| compound | space group | system | theory | V/N [Å³ per atom] |
|---|---|---|---|---|
| Ce2Cl5O2 | Cmmm, no. 65 | -0.75% biaxial strain in the (010) plane | SevenNet-l3i5 (machine-learned potential) | 29.2 |